Simulation summary

V-Cr-Fe compound V8CrFe3 (No. 12) / MACE-MPA-0 (machine-learned potential) / volume per atom 12.6 Å^3/atom